HSE06 hybrid DFT run on alpha-Al2O3 [R-3c], Zn on Al's site next to Zn on Al's site, charge +1, spin 3/2, about C1 symmetry, nucleus: O with 3 Al at 1.85 to 1.97 Å and 1 Zn at 2.07 Å, 2.69 Å from the atom with the most spin (remark: the ground state is unsure) finished: Fermi contact hyperfine coupling a_iso of ¹⁷O = -8.93 MHz, uniaxial hyperfine constant b of the oxygen-17 nucleus (A∥ = a + 2b) = -11.7 MHz, ¹⁷O CQ = -4.01 MHz, quadrupolar asymmetry parameter ηQ = 0.81, integrated spin magnetization in the atom's Voronoi volume = 0.212 electrons, local s-channel spin population (PAW-sphere projection) = 0.005 electrons
DD-PBE0 on HSE06 geometries run on monoclinic HfO₂, In_Hf–Zr_Hf center, charge +1, spin 1, about C1 symmetry, nucleus: O with 1 Zr at 2.04 Å and 2 Hf at 2.08 to 2.16 Å, 2.67 Å from the atom with the most spin finished: Fermi contact hyperfine coupling a_iso of ¹⁷O = -6.21 MHz, uniaxial hyperfine constant b of the oxygen-17 nucleus (A∥ = a + 2b) = -7.38 MHz, ¹⁷O CQ = -1.61 MHz, integrated spin magnetization in the atom's Voronoi volume = 0.086 electrons
DD-PBE0 on HSE06 geometries run on monoclinic ZrO₂ [P2₁/c], Pd_Zr, charge -1, spin 1/2, about C1 symmetry, nucleus: O with 1 Pd at 2.14 Å and 3 Zr at 2.16 to 2.27 Å, 2.14 Å from the atom with the most spin finished: Fermi contact hyperfine coupling a_iso of ¹⁷O = -9.69 MHz, uniaxial hyperfine constant b of the oxygen-17 nucleus (A∥ = a + 2b) = -3.24 MHz, ¹⁷O CQ = -3.56 MHz, integrated spin magnetization in the atom's Voronoi volume = 0.015 electrons
PBEsol on HSE06 geometries run on HfZrO₄ [Pc], C_O–Sc_Hf center, polar orthorhombic phase, Hf and Zr in alternate (001) planes, charge 0, spin 1/2, on the O site with 2 Hf and 1 Zr at a mean 2.11 Å, about C1 symmetry, nucleus: O with 2 Zr at 2.12 to 2.25 Å, 1 Sc at 2.14 Å and 1 Hf at 2.21 Å, 2.75 Å from the atom with the most spin (remark: this charge is never the stable one) finished: Fermi contact hyperfine coupling a_iso of ¹⁷O = -12.2 MHz, uniaxial hyperfine constant b of the oxygen-17 nucleus (A∥ = a + 2b) = -5.07 MHz, ¹⁷O CQ = -1.09 MHz, integrated spin magnetization in the atom's Voronoi volume = 0.036 electrons
HSE06 hybrid DFT run on hafnon (HfSiO₄), Y_Hf–Hᵢ center, charge +1, spin 1/2, about C1 symmetry, nucleus: O with 1 Si at 1.66 Å and 2 Hf at 2.20 to 2.26 Å, 2.43 Å from the atom with the most spin finished: Fermi contact hyperfine coupling a_iso of ¹⁷O = -40.1 MHz, uniaxial hyperfine constant b of the oxygen-17 nucleus (A∥ = a + 2b) = -48.2 MHz, ¹⁷O CQ = 3.83 MHz, quadrupolar asymmetry parameter ηQ = 0.80, integrated spin magnetization in the atom's Voronoi volume = 0.290 electrons, local s-channel spin population (PAW-sphere projection) = 0.007 electrons
r2SCAN on HSE06 geometries run on α-quartz SiO2 [P3221], S on O's site next to S on O's site, charge +1, spin 1/2, about C2 symmetry, nucleus: O with 2 Si at 1.60 to 1.62 Å, 3.08 Å from the atom with the most spin, mean of 2 alike (remark: in a test radical the isotropic part was over 25% off the all-electron value) finished: Fermi contact hyperfine coupling a_iso of ¹⁷O = 0.72 MHz, uniaxial hyperfine constant b of the oxygen-17 nucleus (A∥ = a + 2b) = -0.46 MHz